{"compound": "zincblende SiGe", "system": "Sn_Ge-Va_Si, an ordered alloy, charge 0, spin 1, about C3v symmetry, nucleus: Si with 4 Ge at 2.40 Å, 6.09 Å from the atom with the most spin, mean of 6 alike", "method": "PBEsol on HSE06 geometries", "remark": "the ground state is unsure; probably depends on the cell's size", "net spin on the atom (in its Voronoi cell) [electrons]": 0.013}
{"compound": "Si", "system": "Au_Si-Fe_i, charge -1, spin 2, about Cs symmetry, nucleus: Fe with 9 Si at 2.41 to 2.88 Å and 1 Au at 2.53 Å, part of the defect and with the most spin", "method": "DD-PBE0 on HSE06 geometries", "remark": "the ground state is unsure", "net spin on the atom (in its Voronoi cell) [electrons]": 2.637}
{"compound": "hexagonal La2O3", "space_group": "P-3m1", "system": "Cr on La's site, charge -2, spin 5/2, about C1 symmetry, nucleus: La with 7 O at 2.39 to 2.76 Å, 5.4 Å from the atom with the most spin", "method": "r2SCAN on HSE06 geometries", "remark": "this charge is never the stable one; the ground state is unsure", "net spin on the atom (in its Voronoi cell) [electrons]": 0.005}
{"compound": "baddeleyite-type HfO2", "system": "Ca_Hf defect, charge -1, spin 1/2, about C1 symmetry, nucleus: O with 3 Hf at 2.04 to 2.19 Å, 2.74 Å from the atom with the most spin", "method": "r2SCAN on HSE06 geometries", "remark": "this charge is never the stable one", "net spin on the atom (in its Voronoi cell) [electrons]": 0.058}
{"compound": "cubic Y2O3", "space_group": "Ia-3", "system": "N on O's site next to N on O's site, charge +3, spin 1/2, about C1 symmetry, nucleus: Y with 5 O at 2.13 to 2.29 Å and 1 N at 2.58 Å, 2.58 Å from the atom with the most spin", "method": "HSE06", "net spin on the atom (in its Voronoi cell) [electrons]": 0.014, "net s spin on the atom (in its PAW sphere) [electrons]": 0.002, "net p spin on the atom (in its PAW sphere) [electrons]": 0.008, "net d spin on the atom (in its PAW sphere) [electrons]": 0.011, "net f spin on the atom (in its PAW sphere) [electrons]": 0.002}
{"compound": "AlN", "system": "Y_Al-Zr_Al, charge -1, spin 1, about Cs symmetry, nucleus: Y with 5 N at 2.18 to 2.87 Å, part of the defect, 2.89 Å from the atom with the most spin", "method": "HSE06", "remark": "sensitive to the k-mesh", "net spin on the atom (in its Voronoi cell) [electrons]": 0.336, "net s spin on the atom (in its PAW sphere) [electrons]": 0.007, "net p spin on the atom (in its PAW sphere) [electrons]": 0.082, "net d spin on the atom (in its PAW sphere) [electrons]": 0.257, "net f spin on the atom (in its PAW sphere) [electrons]": 0.012}
{"compound": "rutile TiO2", "space_group": "P42/mnm", "system": "Mg on Ti's site next to Mg on Ti's site, charge -1, spin 1/2, about C1 symmetry, nucleus: Mg with 6 O at 1.90 to 2.07 Å, part of the defect, 2.07 Å from the atom with the most spin", "method": "PBEsol on HSE06 geometries", "remark": "this charge is never the stable one", "net spin on the atom (in its Voronoi cell) [electrons]": 0.000}
{"compound": "beta-Si3N4", "space_group": "No. 176", "system": "Ge_Si-Ge_Si, charge -1, spin 1/2, about C1 symmetry, nucleus: Si with 4 N at 1.66 to 1.74 Å, 3.07 Å from the atom with the most spin", "method": "r2SCAN on HSE06 geometries", "remark": "this charge is never the stable one", "net spin on the atom (in its Voronoi cell) [electrons]": 0.031}